Calculations on CdNiGe2O6 in No. 15 with r²SCAN+U yield a Ge 4p orbital occupancy per atom of 1.0, a centroid of the occupied Ge 4p PDOS (E_VBM = 0) of -4.68 eV, an O 2p orbital occupancy per atom of 5.1 and a centroid of the occupied O 2p PDOS (E_VBM = 0) of -3.00 eV.